Formula & Symmetry & Case & Functional & Result \\
\hline
NbMoMnB₂ & P4/mbm, tetragonal & - & r²SCAN & volume 11.2 Å^3/atom \\
cyclododecasulfur (S) & - & (102) face & r2SCAN+rVV10 & surface energy 0.14 J m⁻² \\
BiGaO3 & P1 & - & r²SCAN & magnetic moment 0.00 Bohr magnetons per atom \\
damiaoite (PtIn₂) & - & - & r²SCAN & K_0 108 GPa \\
Mn3GaN & Pm-3m & (310) surface & r²SCAN & surface energy 1.34 J m⁻² \\
K₂BaTe₂ & P-3m1, trigonal & compare: mixture & RPBE & volume calculated with the RPBE functional 47.03 Å^3/atom; ΔE_f (RPBE) -1.297 eV/atom \\
Li₃IrO₃ & Immm, orthorhombic & - & r²SCAN & theoretical minimum direct band gap 0.72 eV \\
YBO₃ & Pnma, orthorhombic & - & diffusion Monte Carlo on cohesion (with LDA's fixed nodes) & DMC atomization energy per atom 7.20 eV/atom \\
SrCuZnF₇ & P-1, triclinic & - & r²SCAN & maximum atomic magnetic moment μ_max 1.20 μB; saturation magnetic polarisation J_s 0.00 T; FM stabilisation energy against the most favourable competing order -5 meV per magnetic atom \\
CoNb3S6 & P6322 & - & r2SCAN+rVV10 & volume 17.2 Å^3/atom \\
CuGe2Sb2 & R-3m & - & r2SCAN+rVV10 & volume 24.1 Å^3/atom \\
BeAlBO₄ & Pc, monoclinic & - & r²SCAN & magnetic moment 0.00 Bohr magnetons per atom \\